First-principles data

Calculations on Cu replacing Zn in wurtzite zinc selenide [P6<sub>3</sub>mc] (under +2% of biaxial strain in the (0001) plane, 8.33% Cu) with DFT-HSE06 yield a theoretical width of the largest electronic gap close to E<sub>F</sub> of 1.929 eV and a theoretical HOMO-LUMO energy gap ΔE<sub>HL</sub> of 0.000 eV. In experiments on undoped ZnSe (wurtzite, P63mc), the band gap is 2.8 eV (300 K, direct).
Calculations on GeBi3SbTe7 [P3m1] with PBE0 yield a theoretical width of the largest electronic gap close to E<sub>F</sub> of 1.181 eV and a theoretical HOMO-LUMO energy gap ΔE<sub>HL</sub> of 1.181 eV.
Calculations on P substituting for S (site 4 of 7) in W4S7Se [Cm] (1 in 14) with PBE+D3(BJ) yield a theoretical width of the largest electronic gap close to E<sub>F</sub> of 0.578 eV and a theoretical HOMO-LUMO energy gap ΔE<sub>HL</sub> of 0.000 eV.
Calculations on neutral Zn on the S site (site 1 of 3) in 6H-zinc sulfide (36-atom cell) with WC (remark: doubtful: a missing or small moment may come from starting with too little spin, or none) yield a theoretical width of the largest electronic gap close to E<sub>F</sub> of 1.926 eV and a theoretical HOMO-LUMO energy gap ΔE<sub>HL</sub> of 0.016 eV. Experiment gives undoped ZnS (6H, P63mc) a band gap of 3.84 eV.